Simulation summary

DFT-r2SCAN gives Rh$_{2}$CoAl$_{2}$ (I4/mmm) a V/N of 13.5 Å3/atom.